AM05 gives CuSi2P3 in Imm2, No. 44 a formation energy of -0.19 eV atom⁻¹.